the reaction SiH3CH3* → CH3* + SiH3* on Si-terminated C54-TiSi2(111) precovered with 1.7 C6H6 per nm², 1.82 nm² cell
functional: harmonic transition-state theory on optB88-vdW//rev-vdW-DF2
remark: the same calculation in rev-vdW-DF2 missed its lab check on clean surfaces' barriers
log10 of the reverse reaction rate per site in s⁻¹ at unit coverages and 300 °C: 6.0
log10(s_r) at 300 °C, with s_r the reactive sticking coefficient without blocking by the layer: -7.5

the gas-phase protolysis TaCp(CO)4 + HI → TaI(CO)4 + CpH
functional: r2SCAN-D4//ωB97X-D3(BJ)
remark: the same calculation in ωB97M-V missed its lab check on transition metals' reaction enthalpies
enthalpy change from reactants to products at 298 K: 84.7 kJ mol⁻¹

polar orthorhombic (Pca21) HfO2 with Sr on 6.25% of the cation sites and Mo on 6.25% of the cation sites, stress-free, one quasi-random Hf28Sr2Mo2O64 cell, uniform polarization reversal with oxygen crossing the cation planes, through Pbcm
functional: r2SCAN
remark: not checked against measurements
barrier height for polarization switching: 149.9 meV per formula unit
ΔE between final and initial polarization states, E_final − E_initial, with dopants kept on their original sites: 4.3 meV per formula unit
ferroelectric polarization P_s along c, half of the total reversal 2P_s: 71.0 μC/cm²

the reaction BBr2* → BBr* + Br* on Mo(110)
functional: harmonic transition-state theory on RPBE//rev-vdW-DF2
remark: no saddle, as the path falls straight to the products; a reactant or product has no intact minimum
log10 of the reverse reaction rate per site in s⁻¹ at unit coverages and 300 °C: 0.8

hydroxylated α-Al2O3(0001) slab bearing 15.3 bridging OH per square nanometer of surface, band of the bend of OH bonded to two Al (the 3rd highest in wavenumber of 3 such; one mode per cell) at the reacting site before the step O-H* + Si(nPr)Cl3 → O-Si(nPr)Cl2* + HCl, 1.4 nm² cell
functional: rev-vdW-DF2
remark: such values missed their lab check in r2SCAN+rVV10; less sure, as it couples to atoms that were held
band position (harmonic approximation): 747 cm-1

HfO2, Hf primary knock-on atom (PKA), monoclinic baddeleyite structure, axes a < b < c, β = 99°, bonded to 7 O, 192-atom cell at 0 K, kicked along [-1 0.71 -0.52], 22° from pointing at a bonded neighbour, on a line that passes 0.8 Å from the O atom 4.9 Å ahead, one trajectory after a recoil of 32.6 eV
functional: HSE06 on r2SCAN geometries
remark: not checked against measurements
trajectory's peak potential energy above that of the defect-free crystal: 24.32 eV

one N atom replacing one O atom in amorphous In-Zn oxide (In:Zn atomic ratio 1:5), at an O site originally bonded to Zn at 2.08 Å, Zn at 2.08 Å, In at 2.20 Å, In at 2.31 Å
functional: DD-PBE0
remark: a learned potential made the glass; not checked against measurements, and a related check on crystals missed; a single hole may be bound too weakly; one site in one model; includes a lasting rearrangement of the glass
(0/+1) CTL below the CBM: 0.69 eV
(0/+1) CTL above the VBM: 2.12 eV

amorphous In-Ga-Zn oxide (In:Ga:Zn = 2:1:3), O atom (of a hydroxyl; neighbours Zn at 2.01 Å (which has 4 O), In at 2.24 Å (4 O); H at 0.977 Å; 0.98 Å from the defect) at interstitial H (charge -1; as a hydroxyl; nearest metals Zn at 2.5 Å, In at 2.7 Å, Zn at 2.7 Å, Zn at 2.8 Å and In at 3.1 Å)
functional: LAK on r2SCAN geometries
remark: such values missed their lab check; a learned potential made the glass; metals trap two of the electrons, and in HSE06 such forms are almost never as stable as charge +1; includes a lasting rearrangement of the glass
¹⁷O quadrupole coupling constant (C_Q): -5.93 MHz
EFG asymmetry parameter η: 0.04

NbSi2 (space group P6222, #180), B_i migration, at the highest saddle for diffusion within the (001) plane, B next to 2 Si and 1 Nb, host Si displaced off the lattice sites
functional: r2SCAN
q_Bader(B): -1.47 e
Bader atomic volume of boron: 11.8 Å³

CF3C(O)2CC(CF3)O* → CC(CF3)O* + CF3C(O)O* on Ir(100)
functional: rev-vdW-DF2
r‡(C–C), breaking bond: 2.11 Å
abs(ν_imag) at the TS, rigid slab: 368 cm-1
net adsorbate charge at the transition state from Bader analysis: -1.54 e
ΔZPE‡ (forward): -0.05 eV

low-cristobalite SiO2(101) carrying 4.9 single (Q³) SiOH groups per 100 Å², reaction Y-O-H* + Zr(NMe2)4 → Y-O-Zr(NMe2)3* + HNMe2 (next cycle's ligand exchange; following O-H* + YCp3 → O-Y(C5H5)2* + CpH and then O-Y(C5H5)2* + H2O → O-Y(C5H5)(OH)* + CpH and then O-Y(C5H5)(OH)* + H2O → O-Y(OH)2* + CpH; the grafted Y is bonded to three O and one OH of the surface), 1.63 nm² cell
functional: r2SCAN+rVV10
remark: a surface group had already gained or lost an atom, unlike in the equation; the starting fragment isn't quite the equation's
zero-point energy correction to the activation barrier from the adsorbed state: -0.09 eV
zero-point energy of the transition state relative to that of the isolated reactants: -0.06 eV
zero-point correction to the adsorption energy of the unreacted molecule: 0.03 eV
zero-point vibrational energy (ZPVE) correction to the energy of reaction, from separated reactants to separated products: 0.06 eV

bulk AlP (F-43m) in which 3.12% of the aluminum sites are occupied by magnesium (impurity density 7.6×10²⁰ cm⁻³), periodic array of neutral dopants, at the undoped r2SCAN lattice, no spin-orbit coupling
functional: r2SCAN
remark: the same calculation in HSE06 missed its lab check
calculated bandgap shift of the undoped host with the same number of holes and a uniform compensating background: 0.027 eV
optical effective mass m*_opt of the dopant-free host with as many holes and a uniform neutralizing background: 0.645 m0
unscreened plasma energy of the undoped host at the same hole concentration with a jellium background: 1.27 eV

Si2N2O, Si primary knock-on atom (PKA), sinoite structure, axes c < b < a, bonded to 3 N and 1 O, 200-atom cell at 0 K, kicked about 3° off [001], 12° from pointing at a bonded neighbour, on a line that passes 0.2 Å from the Si atom 4.8 Å ahead, one trajectory after a recoil of 22.6 eV
functional: r2SCAN molecular dynamics
number of nitrogen vacancies remaining: 1
number of oxygen vacancies remaining: 0.00
number of silicon vacancies remaining: 0.00
total number of atoms left in interstitial, off-lattice or antisite positions: 1
like-atom replacement count: 1
final PKA distance d_final from its starting site: 0.2 Å

zinc-blende GaAs (space group F-43m, #216), H_i-Ga_As complex, net spin 0 μB at charge +1 and 1 μB at charge 0
functional: r2SCAN
remark: the spin is unsure; such values missed their lab check
structural relaxation energy of the q = +1 state from the atomic positions of the q = 0 state: 0.06 eV
Huang–Rhys factor S for relaxation in charge state +1 from the geometry of charge state 0: 3.8
effective phonon energy ħΩ in charge state +1, along the +1/0 configuration coordinate: 12 meV
structural relaxation energy of the q = 0 state from the atomic positions of the q = +1 state: 0.10 eV
Huang–Rhys factor S for relaxation in charge state 0 from the geometry of charge state +1: 5.0
effective phonon energy ħΩ in charge state 0, along the +1/0 configuration coordinate: 18 meV

bare β-Si3N4(0001), band of the antisymmetric C-H stretch of CH3 bonded to N (the 2nd highest in wavenumber of 3 such; one mode per cell) at the reacting site after the step SiMe3(NMe2) → SiMe3* + NMe2*, 1.5 nm² cell
functional: PBEsol
remark: the product may have lower forms
average bond length for the stretching mode: 1.106 Å

aqueous oxidation of the Ge-Ge bond of GeH3-GeH3 (a cluster model of germanium) by H2O2, 3 further explicit waters, etchant at 1 mol/L, one-step oxidation
functional: LC-ωPBE-D3(BJ)/SMD//B3LYP-D4
remark: this method missed its lab check; the change with temperature is unreliable; ωB97M-V's barriers for Ge and SiGe are far above those from measured etch rates
log₁₀(k_TST/s⁻¹) per bond (80 °C, [etchant] = 1 M): -17.4